First-principles data

PET-OMat-S (machine-learned potential) predicts that In2Ga3Al3N8 [Pm] (Pm order with 67% unlike pairs) has a total energy minus that of the Pm configuration in which 60% of pairs are unlike of -0.692 meV per atom.